First-principles data

Crystal, System, Functional, Remark, Shortest Si-Si bond distance [angstrom], Upper end of the Si–Si bond-length range [angstrom], Si–Si bond distance to the adsorbed species [angstrom]
Si(100)-(2×1) with the dangling bond of every dimer atom saturated by one H, "surface Si atom (bonded to 3 Si, and to Si of the adsorbate; level with the adsorbate-free surface's top heavy atom) beside the adsorbed product of the step Si-H* + Si(nPr)(OMe)3 → Si-Si(nPr)(OMe)2* + MeOH, coverage 0.85 per nm²", r²SCAN+rVV10, the product may have lower forms, 2.36, 2.41, 2.36